Computed values

DFT-PBEsol gives SrHfO3 (space group P4mm, tetragonal) a ρ of 7.515 g/cm³, a mean nearest-neighbour distance of 2.176 Å, a lattice parameter a of 4.102 Å, a cell parameter along the c axis of 4.125 Å and an average of the 6 shortest interatomic distances from the Hf site of 2.057 Å. As measured, SrHfO3 (perovskite) has a density of 7.74 g/cm³ (from unit-cell volume).